DFT results

r2SCAN predicts that AlCu<sub>3</sub> (P4/mmm) (remark: metallic, and in good metals electrons carry most of the heat) has an electronic part of the thermal conductivity at 300 K derived from the electrical resistivity via the W–F law of 180 W m-1 K-1, a B/G of 3.42, a v<sub>l</sub> of 5.31 km/s, a shear-wave speed c<sub>s</sub> of 2.43 km/s, a v<sub>m</sub> of 2.74 km/s, a T<sub>Debye</sub> of 356 K and a minimum phonon thermal conductivity of 1.1 W m-1 K-1.